Q: What does B3LYP give for Ca3Cr2Si3O12 (#230)?
A: The computed energy band gap is 5.4 eV.

Task: estimate the an optimally tuned hybrid with spin-orbit coupling result for Tl3PS4 (#62) (r2SCAN+rVV10 optimized structure).
Answer: computed energy band gap 2.7 eV
Experimentally, it has a band gap of 2.0 eV (from S K emission and absorption edges, error 0.2 eV, X-ray emission and absorption).